PBEsol on HSE06 geometries run on 4H-SiC, tantalum incorporated on the silicon sublattice, 4H polytype, charge 0, spin 1/2, on the quasi-cubic site of Si, about C1 symmetry, nucleus: C with 3 Si at 1.87 to 1.88 Å and 1 Ta at 2.12 Å, 2.12 Å from the atom with the most spin (remark: not fully relaxed) finished: carbon-13 contact hyperfine coupling = -10.3 MHz, dipolar part of the ¹³C hyperfine interaction, (A∥ − A_iso)/2 = 1.06 MHz, net unpaired spin inside the atomic Voronoi polyhedron = 0.030 electrons
PBEsol on HSE06 geometries run on C (Fd-3m), Rh on C's site, charge 0, spin 1/2, about C3v symmetry, nucleus: C with 4 C at 1.52 to 1.55 Å, 5.44 Å from the atom with the most spin, mean of 3 alike finished: carbon-13 contact hyperfine coupling = 12.3 MHz, dipolar part of the ¹³C hyperfine interaction, (A∥ − A_iso)/2 = 1.13 MHz, net unpaired spin inside the atomic Voronoi polyhedron = 0.009 electrons
DD-PBE0 on HSE06 geometries run on monoclinic HfO2, complex of carbon incorporated on the oxygen sublattice and titanium incorporated on the hafnium sublattice, charge +1, spin 1/2, on the O site with 3 Hf at a mean 2.08 Å, about C1 symmetry, nucleus: C with 1 O at 1.39 Å, 1 Ti at 1.96 Å and 2 Hf at 2.36 to 2.68 Å, part of the defect and with the most spin (remark: this charge is never the stable one) finished: carbon-13 contact hyperfine coupling = 60.8 MHz, dipolar part of the ¹³C hyperfine interaction, (A∥ − A_iso)/2 = 54.1 MHz, net unpaired spin inside the atomic Voronoi polyhedron = 0.606 electrons
r2SCAN on HSE06 geometries run on α-Al2O3, complex of carbon incorporated on the aluminum sublattice and magnesium incorporated on the aluminum sublattice, charge -1, spin 1/2, about C1 symmetry, nucleus: C with 3 O at 1.37 to 1.41 Å, part of the defect and with the most spin (remark: in a test radical the isotropic part was over 25% off the all-electron value) finished: carbon-13 contact hyperfine coupling = 586 MHz, dipolar part of the ¹³C hyperfine interaction, (A∥ − A_iso)/2 = 85.2 MHz
r2SCAN on HSE06 geometries run on beta-Si3N4, complex of carbon incorporated on the silicon sublattice and hafnium incorporated on the silicon sublattice, charge -1, spin 1/2, about Cs symmetry, nucleus: C with 3 N at 1.38 to 1.46 Å, part of the defect and with the most spin (remark: in a test radical the isotropic part was over 25% off the all-electron value) finished: carbon-13 contact hyperfine coupling = 195 MHz, dipolar part of the ¹³C hyperfine interaction, (A∥ − A_iso)/2 = 78.3 MHz